When an O atom (bonded to 2 In and 2 Ga; 3.31 Å from the defect) at interstitial H (charge -1; as a hydroxyl; nearest metals In at 2.4 Å, Ga at 2.4 Å, Ga at 2.5 Å, Ga at 2.8 Å and Ga at 3.1 Å) in amorphous In-Ga mixed oxide with a molar In-to-Ga ratio of 1:1 is calculated with r2SCAN meta-GGA (remark: not checked against measurements; a learned potential made the glass; it may ionize in a larger cell; metals trap two of the electrons, and in HSE06 such forms are almost never as stable as charge +1; without the cell's charged background, about 0.2 eV higher per unit of positive charge; with the core hole its sign may differ), the initial-state oxygen 1s core-electron binding energy minus its mean value in the film without defects is -0.14 eV and the O 1s BE shift (initial state only, same atom, defective minus pristine) is -0.33 eV. We ran r2SCAN meta-GGA on BeCu (Pm-3m, cubic) (under [110] uniaxial tensile stress) (remark: past the first instability in r2SCAN) and found that its ε_trans (⊥ load, ⊥ [001]) at ε_axial = +22.5% is 2.3 % and its ε_trans (⊥ load, ⊥ [001]) at ε_axial = +25% is 2.4 %. When an O atom (bonded to 2 In and 2 Zn at 1.90 to 2.20 Å) in a-In–Ga–Zn–O with cation ratio In:Ga:Zn = 1:1:2 (defect-free quenched configuration #7) is calculated with HSE06 on r2SCAN geometries (remark: such values missed their lab check; a learned potential made the glass), the nuclear quadrupole coupling constant C_Q of ¹⁷O is -1.80 MHz. We ran harmonic transition-state theory on rev-vdW-DF2 on the reaction MoO2F2* + Si* → MoO2F* + SiF* on Mo(110) precovered with 10.7 Si per nm² (1.12 nm² cell) (remark: this method missed its lab check on clean surfaces' barriers; the surface itself rearranges; an adsorbed state may be short-lived; may be too fast, as any rise to the separated fragments isn't counted) and found that its log10(k_f/s⁻¹) at 200 °C, per site at unit coverages is 7.3, its log10(k_f/s⁻¹) at 300 °C, per site at unit coverages is 8.2 and its log10(k_f/s⁻¹) at 400 °C, per site at unit coverages is 8.9. When Ni-site Bi (Bi_Ni) in Al3Ni2 (P-3m1, trigonal) is calculated with r2SCAN meta-GGA (remark: not checked against measurements), the dissolution energy of Bi with elemental bulk Bi and Ni as reference states is 4.76 eV. When NH2O⁻ attack in aqueous solution that breaks the Si–Si bond of SiHF-Si on a (100)-type edge of a ten-atom silicon cage passivated with hydrogen (3 additional explicit H₂O, etchant at 1 mol L⁻¹, associative reaction path) is calculated with B3LYP-D4/C-PCM (remark: this method missed its lab check; another path, with a much lower barrier, may be taken instead), the free energy rise between the two structures that determine the ωB97M-V barrier (25 °C) is 65.5 kJ/mol. We ran RPBE//rev-vdW-DF2 on Cu(acac)2 adsorbed on Al-terminated θ-CuAl2(001) precovered with 16.4 H per nm² (1.83 nm² cell, acac: acetylacetonate) (remark: the same calculation in rev-vdW-DF2 missed its lab check on clean surfaces; the surface itself rearranges; the layer rearranges into a higher form than its reference, and a lower one may exist; may include a further rebuilding of the surface) and found that its ΔE_ads (negative for stable adsorption) is -1.09 eV. When a surface W atom (bonded to H and 10 W, and to C of the adsorbate; level with the adsorbate-free surface's top heavy atom; one of 2 alike) beside intact adsorbed (2,4-dimethylpentadienyl)(ethylcyclopentadienyl)ruthenium on adsorbate-free W (110) facet (surface coverage 0.88 nm⁻²) is calculated with r2SCAN+rVV10 (remark: partly dissociated, with a bond stretched by over 18%), the length of the W–H bond is 2.09 Å, the smallest bonded W–W distance is 2.68 Å, the upper end of the W–W bond-length range is 3.16 Å and the tungsten–carbon bond distance to the adsorbate is 2.41 Å.